First-principles data

Br4IInK4 in I4/m; PBEsol; electron effective mass m* 0.34 m0